crystal  system  theory  remark  interlayer spacing between cation layers 1 and 2 (numbered from the surface with the higher vacuum level) [angstrom]  interlayer spacing between cation layers 2 and 3 (numbered from the surface with the higher vacuum level) [angstrom]  interlayer spacing between cation layers 3 and 4 (numbered from the surface with the higher vacuum level) [angstrom]  interlayer spacing between cation layers 4 and 5 (numbered from the surface with the higher vacuum level) [angstrom]  interlayer spacing between cation layers 5 and 6 (numbered from the surface with the higher vacuum level) [angstrom]  interlayer spacing between cation layers 6 and 7 (numbered from the surface with the higher vacuum level) [angstrom]
freestanding Hf0.5Zr0.5O2 membrane with (201) faces and 8 cation layers, derived from the antipolar orthorhombic Pbca polymorph  indices defined for lattice constants 10.0, 5.2, 5.1 Å, hafnium and zirconium occupying alternate planes, double-sided adsorption with 3 H2O per side in a 75 Å² cell  r2SCAN+rVV10  not checked against measurements; sensitive to the arrangement of H  1.678  1.835  1.768  1.789  1.769  1.832